DFT results

## amorphous In-Zn mixed oxide with a molar In-to-Zn ratio of 2:1, In atom (with a share of the trapped electrons; neighbours O at 2.11, 2.17 and 2.18 Å; nearest metal In at 2.99 Å; 1.66 Å from the defect) at an O vacancy (charge 0; the missing O was bonded to 4 In; nearest metals In at 1.7 Å, In at 2.4 Å, In at 2.5 Å, In at 2.8 Å and Zn at 3.7 Å)
LAK ΔSCF on r2SCAN geometries results
remark: not checked against measurements; a learned potential made the glass; includes a lasting rearrangement of the glass
indium 3d core-level binding energy minus its mean value in the film without defects: -0.24 eV

## am-In2O3, In atom (neighbours O at 2.08, 2.10, 2.14 and 2.30 Å; H at 1.88 Å; nearest metal In at 3.29 Å; 1.88 Å from the defect) at an O vacancy holding two H (charge +2; as one H on metal and a hydroxyl; the missing O was bonded to 3 In; nearest metals In at 2.2 Å, In at 2.3 Å, In at 2.4 Å, In at 3.2 Å and In at 3.2 Å)
HSE06 ΔSCF on r2SCAN geometries results
remark: not checked against measurements; a learned potential made the glass; without the cell's charged background, about 0.2 eV higher per unit of positive charge
indium 3d core-level binding energy minus its mean value in the film without defects: 0.41 eV

## a-InGaZnO (In:Ga:Zn = 10:1:1), In atom (with a share of the trapped electrons; neighbours O at 2.13, 2.19, 2.30, 2.35 and 2.58 Å; nearest metal In at 3.20 Å; 2.01 Å from the defect) at an O vacancy (charge 0; the missing O was bonded to 4 In; nearest metals In at 1.8 Å, In at 2.0 Å, In at 2.4 Å, In at 2.7 Å and In at 3.9 Å)
HSE06 ΔSCF on r2SCAN geometries results
remark: not checked against measurements; a learned potential made the glass
indium 3d core-level binding energy minus its mean value in the film without defects: 0.05 eV